Computed values

[DFT-PBE] InAl2GaO6 (space group R3, No. 146): mixing enthalpy with respect to R3 InGa3O6 and R3 InAl3O6 = 0.887 meV atom⁻¹